Simulation summary

Crystal & Symmetry & System & Functional & Remark & Formation enthalpy [eV] \\
\hline
PdZn3 & I4/mmm & neutral Pd vacancy, 36-atom cell, Zn-rich & MACE-MPA-0 (machine-learned potential) & - & 0.44 \\
HfZrTi₄N₆ & P3m1 & neutral N vacancy (site 2 of 6), 48 atoms per supercell, pure elements as reference & r²SCAN+SOC & doubtful: it includes the strain energy of another functional's geometry & 3.26 \\
Ag₆Mo₂O₇F₃Cl & P3m1 & neutral O vacancy (site 1 of 3), 38 atoms per supercell, pure elements as reference & LDA & doubtful: it includes the strain energy of another functional's geometry & 3.32 \\
WMoPtAl₉ & P312 & neutral W on the Al site (site 2 of 4), 36 atoms per supercell, pure elements as reference & HSE06 & doubtful: it includes the strain energy of another functional's geometry & 1.22 \\
Sr2Pt3AgAl4 & P-4m2 & neutral Al vacancy (site 2 of 3), 30-atom cell, from the pure elements & r2SCAN & - & 2.03 \\
MoVS₃Se & Pmm2 & neutral Se on the S site (site 3 of 3), 24 atoms per supercell, pure elements as reference & HSE06+D3(BJ) & doubtful: it includes the strain energy of another functional's geometry & 0.39 \\
Ti₄CoAg & P4/mmm & neutral Ag on the Co site, 24 atoms per supercell, pure elements as reference & MACE-MPA-0 (machine-learned potential) & - & 1.64 \\
PtAgCuAl₉ & P4mm & neutral interstitial C atom, 48 atoms per supercell, pure elements as reference & r²SCAN+SOC & doubtful: it includes the strain energy of another functional's geometry & 1.22 \\
Ga5AlAs2Sb4 & Pmm2 & neutral Ga vacancy (site 3 of 5), 24-atom cell, from the pure elements & r2SCAN & - & 2.74 \\
Mg2Pt6B & Fm-3m & neutral B vacancy, 36-atom cell, from the pure elements & rev-vdW-DF2 & doubtful: it includes the strain energy of another functional's geometry & 1.41 \\
Li₂BaNb₂O₇ & I4/mmm & neutral Li on the Nb site, 24 atoms per supercell, pure elements as reference & PBEsol & - & 11.79 \\
CaLa₂InO & P4/mmm & neutral In on the La site, 30 atoms per supercell, pure elements as reference & PBEsol & - & 1.56 \\
Rb₂NaAlH₆ & Fm3̄m & neutral interstitial H, 40 atoms per supercell, pure elements as reference & PBEsol+D3(BJ) & doubtful: it includes the strain energy of another functional's geometry & 1.68 \\
Ca₃SbBr₃ & Pm3̄m & neutral Br vacancy, 28 atoms per supercell, pure elements as reference & LDA & doubtful: it includes the strain energy of another functional's geometry & 4.77 \\
RbBe₄As₃ & P4/mmm & neutral interstitial Be, 64 atoms per supercell, pure elements as reference & r²SCAN+D3(BJ)-ATM & doubtful & 3.65 \\
BaTiNiAs₂ & I4̄m2 & neutral As vacancy, 25 atoms per supercell, pure elements as reference & LDA & doubtful: it includes the strain energy of another functional's geometry & 4.01 \\
YCu₃Al₂ & P6/mmm & neutral interstitial N atom, 36 atoms per supercell, pure elements as reference & r²SCAN-L & doubtful: it includes the strain energy of another functional's geometry & -0.82 \\
HfSnS₃Te & Cm & neutral S vacancy (site 6 of 6), 24 atoms per supercell, pure elements as reference & rVV10 & - & 4.36 \\
Ti₄SnN₂O & P6̄m2 & neutral Ti vacancy (6-fold site), 32 atoms per supercell, pure elements as reference & PBEsol & - & 1.83 \\
La₂Ir₄Sn₃Ge & P4̄m2 & neutral Sn on the Ir site (site 1 of 3), 30 atoms per supercell, pure elements as reference & MACE-MPA-0 (machine-learned potential) & - & 0.91 \\
LiH3NI & P21 & neutral H vacancy (site 3 of 3), 24-atom cell, from the pure elements & HSE06+D3(BJ) & doubtful: it includes the strain energy of another functional's geometry & 2.70 \\
InGa₂Al₂P₅ & Cm & neutral P vacancy (next to 1 Al, 2 Ga and 1 In), 30 atoms per supercell, pure elements as reference & HSE06 & doubtful: it includes the strain energy of another functional's geometry & 3.83 \\
Zr₂WMoS₈ & Pmm2 & neutral S vacancy (next to 2 Mo and 1 Zr), 24 atoms per supercell, pure elements as reference & r²SCAN+SOC & doubtful: it includes the strain energy of another functional's geometry & 2.18 \\
In₃GaAl₂P₆ & Cm & neutral P on the Al site (site 2 of 2), 36 atoms per supercell, pure elements as reference & PET-OMat-S (machine-learned potential) & - & 2.81 \\